compound  space group  system  theory  remark  result
Ca3Al3NbSi2O14  No. 150  P_Si, growth conditions giving the lowest defect formation energy  r2SCAN with HSE06 band edges  -  E_f(q = +1, EF = E_VBM) -3.45 eV; E_f(q = 0, EF = E_VBM) 0.93 eV; E_f(q = -1, EF = E_VBM) 6.45 eV
D03 TaW3(100) surface  -  top layer TaW, then 2 W  DFT-r2SCAN  -  work function φ 3.97 eV
AlB2-type YB2  No. 191  dilute Ba_Y  DFT-r2SCAN  -  solution enthalpy at the solid solubility limit 4.86 eV; relaxation volume ΔV_rel 8.9 Å³ per solute atom
MgCd2S3  No. 44  V_Cd  r2SCAN with HSE06 band edges  further charges may be stable  (+3/+2) triple donor level above the valence band 0.01 eV; (+3/+2) triple donor level below the conduction band 2.77 eV; (-1/-2) double acceptor level above the valence band 1.62 eV; (-1/-2) double acceptor level below the conduction band 1.16 eV
M-YTaO4  -  Ta_Y  r2SCAN with HSE06 band edges  -  (+2/+1) double donor level above the valence band 3.98 eV; (+2/+1) double donor level below the conduction band 1.73 eV; (+1/0) donor level above the valence band 5.00 eV; (+1/0) donor level below the conduction band 0.72 eV; (0/-1) acceptor level above the valence band 5.07 eV; (0/-1) acceptor level below the conduction band 0.64 eV
AlB2-type CrB2(0001) surface  -  top layer Cr, then 2 B and, on the other side, top layer 2 B, then Cr  DFT-r2SCAN  -  average surface formation energy 2.87 J/m^2; tensile surface stress averaged over both faces and all in-plane directions 1.2 N/m
HfZrO4  Pc  F on O's site next to Ta on Hf's site, an ordered alloy  DFT-r2SCAN  -  association energy for F_O⁺¹ + Ta_Hf⁺¹ → (F_O–Ta_Hf)⁺² (isolated defects minus complex) -0.25 eV; association energy for F_O⁺¹ + Ta_Hf⁰ → (F_O–Ta_Hf)⁺¹ (isolated defects minus complex) -0.05 eV
Al4GeO8  C2/m  -  DFT-r2SCAN  -  ΔHf -2.96 eV atom⁻¹
high-temperature clinoenstatite (MgSiO3)  -  Mg_i, growth conditions giving the lowest defect formation energy  r2SCAN with HSE06 band edges  further charges may be stable  formation energy with the Fermi level at midgap 1.57 eV
ZrCuGe2  No. 129  Te as a dilute alloying solute  DFT-r2SCAN  it replaces Ge; with a chemical potential of -0.12 eV for the replaced atom  enthalpy of solution from the pure element -0.07 eV
Be2SnSiP4(101) surface  No. 82  top layer Be, then P and Sn and, on the other side, top layer P, then Be and P  DFT-r2SCAN  -  average surface formation energy 1.31 J/m^2; tensile surface stress averaged over both faces and all in-plane directions 1.1 N/m
ScAl3C3(0001) surface  No. 194  top layer half a layer of Sc, then C  DFT-r2SCAN  -  work function φ 2.04 eV
La2Pt3CuSi4  P-4m2  (100) surface, ending in LaPt2Si2 over LaPtCuSi2  DFT-r2SCAN  -  work function φ 4.03 eV
SnNb(PO4)3  R3c  (11-20) surface, ending in 4 O over P and 2 P  DFT-r2SCAN  -  height of occupied surface states above the valence-band maximum (VBM) 2.72 eV; mean in-plane tensile surface stress 1.1 N/m
TiMn2(10-11) surface  No. 194  top layer half a layer of Mn, then TiMn  DFT-r2SCAN  -  work function φ 3.60 eV
BaSbO2Cl  No. 63  H_i  r2SCAN with HSE06 band edges  -  (+1/-1) transition level above the valence band 2.47 eV; (+1/-1) transition level below the conduction band 1.51 eV
BaZnO2  No. 152  Li_Zn  r2SCAN with HSE06 band edges  -  (0/-1) acceptor level above the valence band 0.82 eV; (0/-1) acceptor level below the conduction band 3.12 eV
bodieite (Bi2(SO4)(TeO3)2)  -  (310) face, top layer Bi, then BiO, from the bulk band edges  DFT-r2SCAN  -  conduction band minimum below the vacuum level 2.32 eV
CdBeTe2  No. 122  Te_Cd  DFT-HSE06  -  (-1/-2) double acceptor level above the valence band 1.87 eV; (-1/-2) double acceptor level below the conduction band 0.86 eV
CaLaAgTe3  No. 11  Y_Ca  DD-RSH-CAM  -  (+1/0) donor level above the valence band 1.35 eV; (+1/0) donor level below the conduction band 0.03 eV
WBe22(110) surface  No. 227  top layer 2 Be, then 2 Be and 2 Be and, on the other side, top layer 5 Be, then WBe6  DFT-r2SCAN  -  average surface formation energy 2.53 J/m^2; tensile surface stress averaged over both faces and all in-plane directions 1.6 N/m
oP10-CrB4  -  Al as a dilute alloying solute  DFT-r2SCAN  it replaces Cr  solution enthalpy at the solid solubility limit 2.23 eV; relaxation volume ΔV_rel 3.1 Å³ per solute atom
In4As3P  Pmm2  interstitial P, in the growth that favours it most  r2SCAN+rVV10 with HSE06 band edges  -  formation energy with the Fermi level at midgap 2.58 eV
InGaO3  No. 148  Ga_i, growth conditions giving the lowest defect formation energy  r2SCAN with HSE06 band edges  further charges may be stable  formation energy with the Fermi level at midgap -1.97 eV
Sc2WO6  No. 136  Mn_Sc  r2SCAN with HSE06 band edges  further charges may be stable  (0/-1) acceptor level above the valence band 2.31 eV; (0/-1) acceptor level below the conduction band 1.62 eV
Al2Se3  No. 9  Ti_Al, Wyckoff position 4a (0, 0.07, 0)  DD-RSH-CAM  -  (+1/0) donor level above the valence band 0.18 eV; (+1/0) donor level below the conduction band 3.31 eV; (0/-1) acceptor level above the valence band 2.25 eV; (0/-1) acceptor level below the conduction band 1.25 eV
Ti0.476Hf0.524Te2  No. 164  randomly substituted solid solution  r2SCAN+rVV10  -  volume 29.1 Å^3/atom
Zr3InN  Cmcm  (130) surface, ending in In over 3 Zr  DFT-r2SCAN  -  shift of the outer In atoms toward the vacuum, relative to the slab midplane 0.07 Å
NbO(AsO4)  No. 85  Si_As  r2SCAN with HSE06 band edges  -  emission bandwidth at 300 K for electron capture by a center of charge 0 0.75 eV
Ga3AlO6  P-1  (010) surface, ending in 2 O over GaAlO2, from the bulk band edges  DFT-r2SCAN  -  conduction band minimum below the vacuum level 3.65 eV
ZnBeTe2(101) surface  No. 122  top layer half a layer of Te, then Zn  r2SCAN+rVV10  -  shift of the outer Te atoms toward the vacuum, relative to the slab midplane 0.13 Å
KCuZrSe3  No. 63  N_Se, 8f site at (0, 0.38, 0.55)  DD-RSH-CAM  -  (0/-1) acceptor level above the valence band 0.00 eV; (0/-1) acceptor level below the conduction band 1.26 eV